PBEsol on r2SCAN+rVV10 geometries gives a free-standing (001) slab of antipolar orthorhombic (Pbca) HfO2 with 6 cation layers (indexed on a 10.0 × 5.2 × 5.0 Å cell, bare, doped with 2 N for O and 1 O vacancy per 52 Å² cell, dopants in the outermost cation layer) (remark: the same calculation in r2SCAN+rVV10 missed its lab check; includes a rearrangement of a face with the dopants in the middle) a segregation energy relative to the middle of the film (negative if favorable) of -1.070 eV per N.